When a C atom (in C8H20N2Si; bonded to N and 3 C; C-N 1.51 Å, C-C 1.52 to 1.53 Å) of reacted SiH2(NHtBu)2 (split into C8H21N2Si (on Ru) and H (on Ru)) on clean Ru(0001) surface (at a coverage of 0.63/nm²) is calculated with RPBE ΔSCF on r²SCAN+rVV10 geometries (remark: its lab check passed, but had no case like this; other products may be lower), the E_B(C 1s) (E_F = 0, calibrated to one experimental line) is 286.03 eV.

When H-doped ZnO (P63mc, 6.25% of O sites substituted, 2.6×10²¹ cm⁻³) (neutral dopant in a 3m configuration, repeated periodically, cell clamped at the dopant-free r2SCAN lattice, SO coupling ignored) is calculated with TASK on r²SCAN geometries (remark: the same calculation in HSE06 missed its lab check; another form is close in energy, and other methods may prefer it), the Burstein–Moss shift ΔE_BM (undoped host, rigid bands, same electron concentration) is 1.948 eV, the optical effective mass m*_opt from rigidly filling the undoped host's conduction band with as many electrons is 0.559 mₑ and the unscreened plasmon energy of the undoped host at matched electron density in the rigid-band approximation (RBA) is 2.55 eV.

We ran HSE06 on r²SCAN+rVV10 geometries on ZrO2 (Pca2₁) doped with Ti at 6.25% of the cation sublattice (lattice-matched to the polar phase's (001) plane under +3% biaxial strain, own minimum-energy orientation, cation disorder from a single Zr30Ti2O64 SQS) (remark: not checked against measurements) and found that its energy relative to the polar orthorhombic Pca2_1 film is -20.4 meV per formula unit.

When non-defect O atom near the interface of a-InGaZnO4 with an a-Al2O3 overlayer (2.4 Å into the amorphous InGaZnO4 from interface 1, total charge +1, reaction: O-H → H on another O, sought towards the channel's middle) is calculated with r2SCAN (remark: one path at one site in one model; may include a change elsewhere in the stack; an end point may not be fully relaxed; not checked against measurements), the barrier for the forward reaction is 0.16 eV.